Calculations on monoclinic ordered Ge0.25Si0.75O2 (C2) ((001) biaxial strain, ε = +0.5%) with GLLB-SC yield a mean electron effective mass of 0.72 m_e.

Calculations on orthorhombic ordered SrHf0.5Zr0.5O3 (Pmm2) (at 6 GPa) with DFT-PBEsol yield a mean electron effective mass of 0.54 m_e.